Compound & Symmetry & Theory & Remark & Formation energy [eV per atom] \\
\hline
In$_3$CdBa & I$\bar{4}$m2 & MACE-MPA-0 (machine-learned potential) & - & -0.36 \\
BiTi$_3$ & P6$_3$/mmc & SCAN & doubtful: it includes the strain energy of another functional's geometry & -0.18 \\
InCdAgS$_3$ & Cm & PBEsol & - & -0.49 \\
TaTiSiC3 & P3m1 & LDA & doubtful: it includes the strain energy of another functional's geometry & -0.02 \\